Calculated properties

We ran r2SCAN meta-GGA on the calcium scandium arsenide CaScAs (space group #139) and found that its states at the Fermi level is 0.47 per eV per atom.
We ran r2SCAN meta-GGA on intermetallic Y₆AgGa₂ (space group #71) and found that its states at the Fermi level is 0.54 per eV per atom.
When the palladium antimonide PdSb₃ (space group #204) is calculated with r²SCAN+rVV10, the states at the Fermi level is 0.54 per eV per atom.
When intermetallic Ta₂MnCo (space group #225) is calculated with r2SCAN meta-GGA, the states at the Fermi level is 0.31 per eV per atom.
When intermetallic Hf₂ZrPt₉ (space group #123) is calculated with r2SCAN meta-GGA, the states at the Fermi level is 0.053 per eV per atom.
When Sc3OsZn2 (space group Cmmm) is calculated with r2SCAN meta-GGA, the states at the Fermi level is 0.40 per eV per atom.
When the niobium phosphide Nb₃P (space group #86) is calculated with r2SCAN meta-GGA, the states at the Fermi level is 0.63 per eV per atom.
When the strontium silver zirconium selenide Sr₂AgZrSe₅ (space group #36) is calculated with r²SCAN+rVV10, the states at the Fermi level is 0.39 per eV per atom.
When intermetallic CuAu₆Al (space group #139) is calculated with r2SCAN meta-GGA, the states at the Fermi level is 0.23 per eV per atom.
When intermetallic Ca₃RhZn₃ (space group #12) is calculated with r2SCAN meta-GGA, the states at the Fermi level is 0.64 per eV per atom.
We ran r2SCAN meta-GGA on intermetallic LaIr₂PdAl₄ (space group #166) and found that its states at the Fermi level is 0.38 per eV per atom.
We ran r2SCAN meta-GGA on intermetallic TaNbCrMn (space group #216) and found that its states at the Fermi level is 0.52 per eV per atom.